Calculated properties

Task: estimate the r²SCAN result for an excess oxygen atom in a-Ru₄₆W₂₈N₂₆ (single-cell result, rate-determining transition state of the easiest path percolating through the periodic cell, local environment W 1.95, Ru 1.98, Ru 2.00 Å, without zero-point energy) (remark: not checked against measurements; for H in metallic glasses such barriers are mostly above the measured ones; a learned potential made the glass).
Answer: permeation activation energy (per atom, referenced to gas-phase triplet O₂) -0.18 eV

Task: estimate the PBEsol on rescaled r2SCAN geometries result for an excess bromine atom in a-Ta₃₆Si₁₄N₅₀ (not ZPE-corrected, mean across cells) (remark: not checked against measurements; one hop may have a higher saddle; an unconverged hop may be higher; leaves out a cell with no converged saddle; for H in metallic glasses such barriers are mostly above the measured ones; a learned potential made the glass).
Answer: activation energy for permeation per atom relative to Br₂ gas 3.33 eV

Q: What does PBEsol on rescaled r2SCAN geometries give for an extra C atom in amorphous Ti35Si22N43 (in one cell, at the highest saddle of the easiest endless path, with nearby atoms Si 1.87, Ti 1.97, Ti 1.98 Å away, without zero-point energy) (remark: not checked against measurements; a cell of the glass isn't fully settled; the settled glass's own saddles weren't calculated, which makes the barrier unsure; for H in metallic glasses such barriers are mostly above the measured ones; a learned potential made the glass)?
A: The activation energy of permeation per atom, from diamond is 2.12 eV.